Calculated properties

Cs12MnIr3F28 (space group Immm) by r2SCAN meta-GGA => V/N 20.4 Å³ per atom
Sr3Rh2O7 (space group Pbcn) by r2SCAN meta-GGA => V/N 13.1 Å³ per atom